First-principles data

Formula; Space group; System; Theory; Volume [Å³/atom]
As4 Ba2 Mg2 Si1; Ibam; -; r2SCAN; 27
H8 N2 Te1; Fm-3m; -; r2SCAN+D4; 13
Ga2 H2 Sb1 Sr1; P1; NSP calculation; r2SCAN; 21
Be1 Si1 Zr1; P-6m2; NSP calculation; r2SCAN; 15
Ag4 Br1 Sb1 Se4; I-4; -; r2SCAN+rVV10; 26
CoRuZnB2; Amm2; -; r2SCAN+rVV10; 10
double perovskite Ba2LuIrO6; -; -; r2SCAN; 14
N2 O1 Ti3; Immm; -; r2SCAN; 10
Ca1 La2 O4; Fd-3m; -; r2SCAN; 19
Bi4 Hf3 Pd4; Amm2; -; r2SCAN; 24
Bi1 O6 Sb3; P1; -; rev-vdW-DF2; 18
barium bromoiodide; Pnma; -; r2SCAN+rVV10; 37
BGGSe; P1; -; r2SCAN; 27
Na1 O3 Rb1 Se1; P6_3mc; -; r2SCAN+rVV10; 16
Pb2MgZnTe4; P3m1; -; r2SCAN+rVV10; 33
KPtC6Sb2; P3m1; -; r2SCAN; 18
In2 Pd2 Sr1; I4/mmm; -; r2SCAN; 24
Ag1 I1 P8; P-1; -; r2SCAN; 29
Be1 I4 Na2; Pnma; -; r2SCAN+rVV10; 35
Na3PO4; P213; -; r2SCAN; 12
Mg1 Pb1 S4 Sr1; I-4; -; r2SCAN; 27
Au1 K2; Pnma; -; r2SCAN; 38
Ir8 Ni1 Rh1; P4/m; -; r2SCAN; 14
Ba2 Li1 Pb2 Y1; P-4m2; -; PBE; 36